First-principles data

AlNi2Ca in #166
functional: PBEsol+DMFT
largest lasting moment of a d shell in the paramagnet: 0.054 μB
largest instantaneous moment of a d shell: 0.927 μB
mass enhancement of the quasiparticles: 1.212

Al in #191
functional: r2SCAN
lowest optical phonon at the zone centre (negative if imaginary): -90.07 cm⁻¹

post-perovskite SnCaO3, -2% uniaxial strain along [100]
functional: PBEsol
energy relative to the unstrained cell: 5.073 meV/atom
uniaxial stress, positive in tension: -6.770 GPa

Ba2SeTe in #123
functional: PBEsol+D3
energy relative to the R-3m structure: 27.81 meV/atom